Si3Ge5 (P-43m) by r²SCAN -> density 4.288 g/cm³, mean distance to the nearest neighbour 2.409 Å, lattice constant a 5.575 Å, mean distance from Si to its 4 nearest neighbours 2.405 Å, mean distance from Ge to its 4 nearest neighbours 2.420 Å
VTiO4 (Pnc2) by r²SCAN -> density 4.525 g/cm³, mean distance to the nearest neighbour 1.876 Å, lattice constant a 4.845 Å, lattice constant b 4.501 Å, lattice constant c 5.479 Å, mean distance from Ti to its 7 nearest neighbours 2.123 Å
SnGeF4 (C222_1) by PBEsol -> density 4.449 g/cm³, mean distance to the nearest neighbour 2.015 Å, lattice constant a 6.916 Å, lattice constant b 7.170 Å, lattice constant c 8.051 Å, mean distance from Sn to its 4 nearest neighbours 2.246 Å
CoRuPt2Ni4Si8 (Cm) by r²SCAN -> density 8.082 g/cm³, mean distance to the nearest neighbour 2.316 Å, lattice constant a 10.54 Å, lattice constant b 6.619 Å, lattice constant c 7.941 Å, β of the conventional cell 131.5 °
TiHfO4 (I-4m2) by LDA -> density 6.535 g/cm³, mean distance to the nearest neighbour 1.963 Å, mean distance from Hf to its 6 nearest neighbours 2.039 Å [experiment: TiHfO4 (Pbcn): density 7.21 g/cm³]
B8As3PSb4 (I-4m2) by PBEsol -> density 5.598 g/cm³, mean distance to the nearest neighbour 2.103 Å, lattice constant a 7.019 Å, lattice constant c 9.987 Å, mean distance from As to its 4 nearest neighbours 2.107 Å, mean distance from P to its 4 nearest neighbours 2.029 Å
TiVNb2O8 (C222) by PBEsol -> density 4.740 g/cm³, mean distance to the nearest neighbour 1.971 Å, lattice constant a 5.505 Å, lattice constant b 9.535 Å, lattice constant c 5.508 Å, mean distance from V to its 6 nearest neighbours 2.017 Å
Pd3TaTi2SiGe2 (Pm) by r²SCAN -> density 9.216 g/cm³, mean distance to the nearest neighbour 2.517 Å, lattice constant a 6.498 Å, lattice constant b 3.774 Å, lattice constant c 6.504 Å, β of the conventional cell 119.7 °
ZrSc2N3 (Immm) by PBEsol -> density 5.432 g/cm³, mean distance to the nearest neighbour 2.245 Å, lattice constant a 3.183 Å, lattice constant b 4.492 Å, lattice constant c 9.543 Å, mean distance from Zr to its 6 nearest neighbours 2.245 Å
ScLaO3 (C2/m) by LDA -> density 5.561 g/cm³, mean distance to the nearest neighbour 2.088 Å, lattice constant a 13.28 Å, lattice constant b 3.353 Å, lattice constant c 6.679 Å, β of the conventional cell 111.4 ° [experiment: ScLaO3 (perovskite, Pnma): density 5.786 g/cm³ (from unit-cell volume)]
AlGaCl6 (C2) by PBE+D3(BJ) -> density 2.815 g/cm³, mean distance to the nearest neighbour 2.338 Å, lattice constant a 5.995 Å, lattice constant b 10.38 Å, lattice constant c 6.185 Å, β of the conventional cell 108.4 °
Al4YLa3O12 (Im-3m) by PBE -> density 6.152 g/cm³, mean distance to the nearest neighbour 2.050 Å, lattice constant a 7.576 Å, mean distance from La to its 12 nearest neighbours 2.687 Å, mean distance from Y to its 12 nearest neighbours 2.654 Å
gaspéite (NiCO3) by PBEsol (remark: not the ground state) -> density 4.508 g/cm³, mean distance to the nearest neighbour 1.444 Å, lattice constant a 4.577 Å, lattice constant c 14.46 Å, mean distance from Ni to its 6 nearest neighbours 2.047 Å [experiment: density 4.39 g/cm³ (anhydrous), a = 4.598, c = 14.723 Å (calcite type, 299 K, X-ray diffraction)]
NbTa3Si4C8 (I-4m2) by PBEsol -> density 7.157 g/cm³, mean distance to the nearest neighbour 1.961 Å, lattice constant a 6.405 Å, lattice constant c 9.550 Å, mean distance from Nb to its 4 nearest neighbours 2.078 Å, mean distance from Ta to its 4 nearest neighbours 2.073 Å
Zn4TeSe2S (P-42m) by PBEsol -> density 5.251 g/cm³, mean distance to the nearest neighbour 2.412 Å, lattice constant a 5.677 Å, lattice constant c 5.683 Å, mean distance from Se to its 4 nearest neighbours 2.457 Å, mean distance from Te to its 4 nearest neighbours 2.569 Å
PdIr3 (Pm-3m) by PBE -> density 19.34 g/cm³, mean distance to the nearest neighbour 2.748 Å, lattice constant a 3.886 Å, mean distance from Pd to its 12 nearest neighbours 2.748 Å, mean distance from Ir to its 12 nearest neighbours 2.748 Å